First-principles data

first transition state (TS1) for OH⁻ attack on Al(OH)2(H2O)-PH2 (a cluster representing AlP) leading to Al–P bond rupture in water, 3 further explicit waters, etchant at 1 mol/L, hydrolysis; at this point: Al-P breaks
functional: ωB97M-V/SMD//B3LYP-D4
Al–P(leaving group) Wiberg bond index: 0.16
IAO atomic charge at the Al centre: 1.48 e
q_IAO(leaving P): -0.72 e

transition state 1 of aqueous acid hydrolysis by H3O⁺ cleaving the Al-P bond of Al(OH)2(H2O)-PH2, modelling AlP, 3 further explicit waters, etchant at 1 mol/L, hydrolysis; at this point: 2 H transfers
functional: ωB97M-V/SMD//B3LYP-D4
Al–P(leaving group) Wiberg bond index: 0.68
IAO atomic charge at the Al centre: 1.43 e
q_IAO(leaving P): -0.12 e

Al(OH)2(H2O)-PH2 cluster (model for AlP) at the second transition state of aqueous Al-P bond cleavage by acid hydrolysis with H3O⁺, 3 further explicit waters, etchant at 1 mol/L, hydrolysis; at this point: Al-P breaks
functional: ωB97M-V/SMD//B3LYP-D4
Al–P(leaving group) Wiberg bond index: 0.28
IAO atomic charge at the Al centre: 1.49 e
q_IAO(leaving P): 0.15 e